GGA-PBEsol run on CuInSn2O6 [Pmm2], +2.4% uniaxial strain along [001] finished: distance from tin to the furthest atom in its first coordination sphere = 2.105 Å, mean ε_trans = -0.361 %
r²SCAN run on SnGe [Imm2], +2.4% uniaxial strain along [010] finished: distance from tin to the furthest atom in its first coordination sphere = 2.790 Å, mean ε_trans = -0.557 %
GGA-PBEsol run on Ca2AgSn [Amm2], -1.6% uniaxial strain along [001] finished: distance from tin to the furthest atom in its first coordination sphere = 3.218 Å, mean ε_trans = 0.821 %
GGA-PBE run on Si4Ge3Sn [Pm], +1.5% biaxial strain in the (100) plane finished: distance from tin to the furthest atom in its first coordination sphere = 2.650 Å, out-of-plane strain ε⊥ for the (100) orientation = -0.416 %
rev-vdW-DF2 run on β-SnSe, +1.6% uniaxial strain along [001] finished: distance from tin to the furthest atom in its first coordination sphere = 3.036 Å, mean ε_trans = -0.465 %
PBE+D3(BJ) run on SnGeF8 [C2/m], +1% uniaxial strain along [010] finished: distance from tin to the furthest atom in its first coordination sphere = 2.084 Å, mean ε_trans = -0.049 %
r²SCAN run on Si4GeSn3 [P2], -2% biaxial strain in the (001) plane finished: distance from tin to the furthest atom in its first coordination sphere = 2.710 Å, out-of-plane strain ε⊥ for the (001) orientation = 1.633 %
PBE+D3(BJ) run on Sn4S5Se3 [Cm], -3% uniaxial strain along [010] finished: distance from tin to the furthest atom in its first coordination sphere = 2.716 Å, mean ε_trans = 0.845 %